Simulation summary

Compound & Space group & System & Method & Remark & Electron affinity (EA) [eV] & lab value \\
\hline
ordered In$_{0.5}$Ga$_{0.5}$Se & R3m, No. 160 & freestanding sheet, 1 layer & PBE0@PBE & doubtful & 3.6 & - \\
SnSe$_{2}$ (tin diselenide) & - & freestanding sheet & DFT (PBE) & - & 5.3 & - \\
MgSn$_{2}$O$_{3}$ & Cmme, No. 67 & freestanding sheet, 2 layers & PBE+D3(BJ) & - & 3.6 & - \\
InAl2N2As & P3m1 & (11-20) surface, 5.2 Å film & DFT (LDA) & - & 4.8 & - \\
ScAlO$_{3}$ (scandium aluminate) & R3c, No. 161 & (11-20) slab, 10.2 Å film & DFT (PBE) & - & 2.8 & - \\
Na$_{2}$SeO$_{4}$ (sodium selenate) & Fddd, No. 70 & (010) slab, 5.2 Å film & DFT (PBE) & - & 3.3 & - \\
GeSb$_{2}$Se$_{2}$Te$_{2}$ & R3m, No. 160 & freestanding sheet, 1 layer & DFT (LDA) & doubtful & 5.3 & - \\
ZrPCl & P3m1, No. 156 & freestanding sheet, 2 layers & DFT (LDA) & doubtful & 3.9 & - \\
zinc-blende mercury selenide & F-43m, No. 216 & (110) slab, 20.0 Å film & hybrid DFT (HSE06) & - & 5.3 & - \\
orthorhombic copper germanium selenide & Imm2, No. 44 & (100) slab, 4.0 Å film & DFT (PBEsol) & - & 4.2 & - \\
ordered GaSe$_{0.5}$S$_{0.5}$ & C2/m, No. 12 & freestanding sheet, 2 layers & PBE+D4 & - & 3.9 & - \\
GaS & - & Si substituting for Ga in a sheet, 1 in 18 & hybrid DFT (HSE06) & doubtful & 3.5 & - \\
CrBr$_{3}$ (chromium tribromide) & - & freestanding sheet & DFT (r2SCAN) & - & 4.9 & - \\
ordered WSe$_{0.25}$S$_{1.75}$ & - & freestanding sheet & DFT (PBE) & doubtful & 3.6 & - \\
cubic gallium antimonide & - & (110) slab, 4.3 Å film & hybrid DFT (HSE06) & - & 3.6 & electron affinity = 4.06 eV (single crystal, (110) face, photoelectric threshold minus gap) \\
Sb2Se2Te & R3m & sheet, 1 layer & DFT (LDA) & doubtful & 4.7 & - \\